Crystal; Theory; Remark; Energy of formation from Al(s) and HI(g) [eV]
AlHI adsorbate on NiAl(100), Al-terminated; RPBE//rev-vdW-DF2; "the same calculation in rev-vdW-DF2 missed its lab check; some starts fell apart, so it may be short-lived"; -2.18